DFT results

crystal, case, theory, remark, result
"stepped Si(001)-2x1:H surface, SB steps, no rebonding at the edge", "reaction AsH3(g) + H* → AsH2* + H2(g) (exchange with a surface group; the two bonds swap partners) at a surface Si atom at a step's edge, cell cross-section 4.73 nm² parallel to the surface", ωB97M-V//r2SCAN+rVV10, not checked against measurements, "transition-state energy relative to the adsorbed state 2.44 eV; transition state energy with respect to the isolated reactants 2.16 eV; Eb,rev referenced to the adsorbed products 2.47 eV; max(Ej − Ei) over all states i and later states j of the reaction path, including the desorbed state 2.44 eV"
α-cristobalite SiO2(101) with 4.9 Si-H per nm², "reaction BuSH → SBu* + H* (by S-H scission, opening one of the surface's Si-O bonds; BuSH = butanethiol), 1.63 nm² cell", HSE06-D3(BJ)//r2SCAN+rVV10, r2SCAN+rVV10 missed its lab check on barriers, ΔE‡ (from the adsorbed state) 1.73 eV; TS energy relative to separated reactants 1.23 eV